Simulation summary

1. chalcopyrite CdSnAs2: HSE06 + SOC 300 K conductivity-to-relaxation-time ratio (undoped) 0.0054 ×10¹⁸ per Ω m s, 600 K conductivity-to-relaxation-time ratio (undoped) 0.18 ×10¹⁸ per Ω m s, 900 K conductivity-to-relaxation-time ratio (undoped) 0.68 ×10¹⁸ per Ω m s
2. barium tin fluoride (BaSn2F6) [C2/c]: DFT (r2SCAN) highest LO frequency of the IR-active modes 492 cm^-1